First-principles data

| crystal | symmetry | method | result |
|---|---|---|---|
| Li6TlIrO6 | R-3m | DFT (r2SCAN) | electrons per atom (filled shells, Tl 6s) 1.7; band centre from the valence band top (filled shells, Tl 6s) -5.18 eV; electrons per atom (filled shells, Tl 6p) 0.8; band centre from the valence band top (filled shells, Tl 6p) -3.87 eV; electrons per atom (filled shells, Ir 5d) 6.4; band centre from the valence band top (filled shells, Ir 5d) -4.41 eV |
| Na3Tl(NO3)4 | R32 | DFT (r2SCAN) | electrons per atom (filled shells, O 2p) 4.5; band centre from the valence band top (filled shells, O 2p) -3.29 eV |
| Sr2Al3Ge | R-3m | DFT (r2SCAN) | electrons per atom (filled shells, Al 3p) 2.4; band centre from the Fermi level (filled shells, Al 3p) -2.84 eV; electrons per atom (filled shells, Ge 4s) 1.5; band centre from the Fermi level (filled shells, Ge 4s) -8.15 eV; electrons per atom (filled shells, Ge 4p) 3.3; band centre from the Fermi level (filled shells, Ge 4p) -2.47 eV |
| SrCaMnNbO6 | I-4m2 | r²SCAN+U | electrons per atom (filled shells, Mn 3d) 4.9; band centre from the valence band top (filled shells, Mn 3d) -4.41 eV; electrons per atom (filled shells, Nb 4d) 2.6; band centre from the valence band top (filled shells, Nb 4d) -5.55 eV; electrons per atom (filled shells, O 2p) 5.1; band centre from the valence band top (filled shells, O 2p) -3.96 eV |
| MnGeO | P1 | DFT (r2SCAN) | electrons per atom (filled shells, O 2p) 5.1; band centre from the Fermi level (filled shells, O 2p) -5.61 eV |
| Y3Pt12Sn | P4/mmm | DFT (r2SCAN) | electrons per atom (filled shells, Sn 5p) 2.4; band centre from the Fermi level (filled shells, Sn 5p) -5.28 eV |
| LaMg2Au4Al | R-3m | DFT (r2SCAN) | electrons per atom (filled shells, La 5d) 2.3; band centre from the Fermi level (filled shells, La 5d) -2.19 eV; electrons per atom (filled shells, La 4f) 0.2; band centre from the Fermi level (filled shells, La 4f) -2.27 eV; electrons per atom (filled shells, Au 5d) 9.7; band centre from the Fermi level (filled shells, Au 5d) -5.17 eV |
| CaBi(BO3)2 | R-3 | DFT (r2SCAN) | electrons per atom (filled shells, Bi 6s) 1.6; band centre from the valence band top (filled shells, Bi 6s) -8.76 eV; electrons per atom (filled shells, Bi 6p) 1.2; band centre from the valence band top (filled shells, Bi 6p) -5.19 eV; electrons per atom (filled shells, B 2p) 1.0; band centre from the valence band top (filled shells, B 2p) -5.07 eV |
| ZnMnInS4 | Imma | DFT (r2SCAN) | electrons per atom (filled shells, Zn 3d) 10; band centre from the Fermi level (filled shells, Zn 3d) -7.06 eV; electrons per atom (filled shells, Mn 3d) 5.2; band centre from the Fermi level (filled shells, Mn 3d) -3.54 eV; electrons per atom (filled shells, In 5s) 0.9; band centre from the Fermi level (filled shells, In 5s) -7.11 eV |
| Lu3B5O12 | Pmna | DFT (r2SCAN) | electrons per atom (filled shells, O 2p) 4.9; band centre from the valence band top (filled shells, O 2p) -3.25 eV |
| NiRuSi | Pnma | DFT (r2SCAN) | electrons per atom (filled shells, Ni 3d) 8.9; band centre from the Fermi level (filled shells, Ni 3d) -2.40 eV; electrons per atom (filled shells, Ru 4d) 7.5; band centre from the Fermi level (filled shells, Ru 4d) -2.80 eV; electrons per atom (filled shells, Si 3p) 2.8; band centre from the Fermi level (filled shells, Si 3p) -4.72 eV |
| Ti5Sb3 | Pnma | DFT (r2SCAN) | electrons per atom (filled shells, Ti 3d) 3.0; band centre from the Fermi level (filled shells, Ti 3d) -1.70 eV; electrons per atom (filled shells, Sb 5s) 1.5; band centre from the Fermi level (filled shells, Sb 5s) -10.50 eV; electrons per atom (filled shells, Sb 5p) 3.8; band centre from the Fermi level (filled shells, Sb 5p) -3.87 eV |
| discandium carbide | P-31m | DFT (r2SCAN) | electrons per atom (filled shells, Sc 3d) 1.7; band centre from the Fermi level (filled shells, Sc 3d) -1.77 eV; electrons per atom (filled shells, C 2p) 3.6; band centre from the Fermi level (filled shells, C 2p) -2.42 eV |
| Ba4IrSe | C2/m | r²SCAN+rVV10 | electrons per atom (filled shells, Ba 5p) 6.0; band centre from the Fermi level (filled shells, Ba 5p) -14.20 eV; electrons per atom (filled shells, Ir 5d) 8.9; band centre from the Fermi level (filled shells, Ir 5d) -1.91 eV; electrons per atom (filled shells, Se 4p) 5.5; band centre from the Fermi level (filled shells, Se 4p) -3.52 eV |
| Ga6Al | P4/nbm | DFT (r2SCAN) | electrons per atom (filled shells, Ga 4s) 1.1; band centre from the Fermi level (filled shells, Ga 4s) -6.05 eV; electrons per atom (filled shells, Ga 4p) 2.0; band centre from the Fermi level (filled shells, Ga 4p) -4.00 eV; electrons per atom (filled shells, Al 3p) 1.5; band centre from the Fermi level (filled shells, Al 3p) -4.04 eV |
| CaPdGa2Ge | Imm2 | DFT (r2SCAN) | electrons per atom (filled shells, Pd 4d) 9.3; band centre from the Fermi level (filled shells, Pd 4d) -3.28 eV; electrons per atom (filled shells, Ga 4s) 1.1; band centre from the Fermi level (filled shells, Ga 4s) -7.05 eV; electrons per atom (filled shells, Ga 4p) 2.4; band centre from the Fermi level (filled shells, Ga 4p) -3.52 eV |